Bi2Ta3Te5 (space group I-43m, No. 217), temperature: 600, bands: hse06, carriers: holes, doping: 19 / r²SCAN's bands fitted to HSE06's (with spin-orbit coupling) / SOC-included HSE06 gap of the input bands: 0.54 eV
BiScGe2Te6 (space group R3, No. 146), temperature: 600, bands: hse06, carriers: electrons, doping: 19 / r²SCAN's bands fitted to HSE06's (with spin-orbit coupling) / SOC-included HSE06 gap of the input bands: 1.44 eV